Calculated properties

Q: What does HSE06 on r2SCAN geometries give for an O atom (bonded to 1 In and 2 Zn; to 2 In and 2 Zn without the defect; 3.02 Å from the defect) at interstitial H (charge -1; as H on metal; nearest metals Ga at 1.6 Å, Zn at 2.0 Å, Ga at 2.7 Å, Ga at 2.8 Å and Zn at 3.0 Å) in amorphous InGaZnO4 (cooled at 3 K/ps) (remark: such values missed their lab check; a learned potential made the glass; usually not the lowest form at this charge)?
A: The quadrupole coupling C_Q of ¹⁷O is 4.45 MHz.